First-principles data

Q: What does ωB97M-V/C-PCM//B3LYP-D4 give for Si-N bond breaking by HF$_{2}$⁻ (aqueous, SiO_xN_y cluster model Si(NHSiH$_{3}$)(OSiH$_{3}$)(OH)-NHSiH$_{3}$) (3 additional explicit water molecules, 1 M etchant, associative mechanism) (remark: this method missed its lab check; the change with temperature is unreliable; ωB97M-V's Si-N barriers are far below those from measured etch rates)?
A: The log10 of the Eyring rate per bond in s⁻¹ (80 °C, 1 mol/L of etchant) is 3.5.

Task: estimate the rev-vdW-DF2 result for the transition state for inward diffusion of O at Al$_{3}$Sc(111) with mixed Al/Sc termination (the most weakly bound atom of an adsorbed layer of 10.3 O atoms/nm² (9 per cell), with the others left on the surface, between its most stable site up to 2.15 Å deep and that 2.15 to 4.3 Å deep) (remark: the layer reconstructs the surface, and other reconstructions may be lower).
Answer: vibrational frequency of O in the fixed host (lower of two modes across the path) 289 cm⁻¹ and vibrational frequency of O in the fixed host (higher of two modes across the path) 489 cm⁻¹

Q: What does transition-state theory on HSE06-D3(BJ)//r2SCAN+rVV10 give for the reaction Ru(dmbd)(CO)3 → Ru(dmbd)(CO)2* + CO (Ru(dmbd)(CO)3 = tricarbonyl(2,3-dimethylbutadiene)ruthenium) at a full inhibitor layer of butylphosphonic acid (bound by BuPO3H2 + OH* → PC4H10O3* + H2O; 3.4 per nm²), less one molecule per cell, on amorphous SiO2 with 4.1 OH per nm² (1.45 nm² cell, gas at 10 Pa) (remark: not checked against measurements; a spectator ligand has slipped on or left its metal; from a constrained structure, not a true saddle; one patch of a glass that a learned potential made; the constraint may raise the top; the slab has a lower form; the true top may be higher; with estimated vibrations)?
A: The log10 of the net rate per site in s⁻¹, ignoring competing reactions (150 °C) is -26.5, the log10 of the net rate per site in s⁻¹, ignoring competing reactions (250 °C) is -21.6 and the log10 of the net rate per site in s⁻¹, ignoring competing reactions (350 °C) is -18.3.

Task: estimate the RPBE//rev-vdW-DF2 result for the reaction Ta(HBr)NBr2* → TaNBr2* + HBr* on N-terminated ε-TaN(10-11) (remark: no saddle, as the path falls straight to the products).
Answer: energy of the proposed path's top above the adsorbed reactant 0.00 eV

Q: What does PBEsol on HSE06 geometries give for the point defect Mo$_{Hf}$ in baddeleyite-type HfO$_{2}$ (charge 0, spin 1, about C1 symmetry, nucleus: Hf with 7 O at 2.04 to 2.25 Å, 3.41 Å from the atom with the most spin) (remark: hardly checked against measurements for such a metal; the isotropic part lacks core polarization)?
A: The isotropic ¹⁷⁷Hf hyperfine coupling a is 9.20 MHz and the axial ¹⁷⁷Hf hyperfine coupling b (A∥ = a + 2b) is 0.39 MHz.

Task: estimate the PBEsol + harmonic transition-state theory on rescaled r2SCAN geometries and vibrations result for C migration by the interstitial mechanism in CoAl (Pm-3m) (remark: not checked against measurements; run without spin, though r2SCAN would give the crystal moments).
Answer: log10 of the diffusivity in m²/s (100 °C) -15.1, log10 of the diffusivity in m²/s (400 °C) -11.3, log10 of the diffusivity in m²/s (800 °C) -9.5, activation energy of diffusion (Arrhenius slope at 400 °C) 0.65 eV and log10 of the diffusion prefactor D0 in m²/s (400 °C) -6.4

Task: estimate the LAK on r2SCAN geometries result for a Ga atom (bonded to 4 O; 3.94 Å from the defect) at interstitial H (charge +1; as a hydroxyl; nearest metals In at 2.5 Å, In at 2.7 Å, Ga at 2.7 Å, In at 2.8 Å and In at 2.9 Å) in amorphous In-Ga-Zn oxide (In:Ga:Zn = 10:1:1) (remark: such values missed their lab check; a learned potential made the glass; includes a lasting rearrangement of the glass).
Answer: quadrupole coupling C_Q of ⁷¹Ga -11.6 MHz

Task: estimate the DFT-PBEsol result for a random distribution of interstitial oxygen in Rh (No. 225) (5.8 for every 100 atomic sites of the perfect crystal).
Answer: density 12.2 g/cm³ and volume change from the perfect crystal with as many sites (uncertain by 0.5 points or more) 4.8 %

Task: estimate the DFT-PBEsol result for substitutional Al at the Si site in an amorphous SiO$_{2}$ stack between Mo(110) electrodes with 1.8 extra O/nm² (distance to the outermost electrode plane 3.2 Å, interface 1, in am-SiO$_{2}$, coordination 4 O, sheet density 8.9×10¹³ cm⁻²) (remark: one site in one model; includes a wider rearrangement of the stack; not checked against measurements).
Answer: formation energy at the electrode's Fermi level (against fcc Al and Si) -1.08 eV

Task: estimate the LAK on r2SCAN geometries result for an O atom (bonded to 1 Ga and 3 Zn; to 1 Ga and 2 Zn without the defect; 2.60 Å from the defect) at an O vacancy holding two H (charge 0; as two H on metals; the missing O was bonded to 2 Ga and 1 Zn; nearest metals Zn at 1.9 Å, Ga at 1.9 Å, Ga at 2.1 Å, Ga at 3.0 Å and Ga at 3.1 Å) in amorphous In-Ga-Zn-O (In:Ga:Zn = 1:1:4) (remark: such values missed their lab check; a learned potential made the glass; includes a lasting rearrangement of the glass).
Answer: quadrupole coupling C_Q of ¹⁷O -3.63 MHz

Task: estimate the HISS result for O vacancy with added H near the amorphous Al$_{2}$O$_{3}$/amorphous InGaZnO$_{4}$ interface (distance from interface 1 into the amorphous InGaZnO$_{4}$: 1.5 Å) (remark: one site in one model; the glass itself may hold the carrier; the passivant doesn't stay bonded at the defect; a nearby site is lower; a lower state of another sort isn't counted; the same calculation in HSE06 missed its lab check).
Answer: transition level above valence band of amorphous InGaZnO4 (+3/+1) 3.24 eV

Task: estimate the unimolecular rate theory on CCSD(T)//PBE0-D3(BJ) result for gaseous MoO2 (10 Pa in 100 Pa N$_{2}$) (remark: the same calculation in ωB97M-V missed its lab check on main-group rates; a large T1 diagnostic).
Answer: log10 of an upper bound on the total one-step unimolecular decomposition rate in s⁻¹ (100 °C) -77.0, log10 of an upper bound on the total one-step unimolecular decomposition rate in s⁻¹ (200 °C) -58.7, log10 of an upper bound on the total one-step unimolecular decomposition rate in s⁻¹ (300 °C) -46.8 and log10 of an upper bound on the total one-step unimolecular decomposition rate in s⁻¹ (400 °C) -38.4